Calculated properties

Within r²SCAN+rVV10, a top Ga atom (originally bonded to 3 F and 2 O) carrying 2 THF on fluorinated β-Ga2O3(010), with 11.6 F per nm² (1.37 nm² cell) (remark: a state may be metastable; the surface is metastable, as it has a lower form) is found to have a Ga Bader charge of 2.13 e, a combined Bader charge of the ligands of 0.26 e, a Ga atom outward displacement of 1.13 angstrom, a shortest Ga-surface bond distance, d_min of 1.83 angstrom and a number of remaining Ga–surface bonds of 4.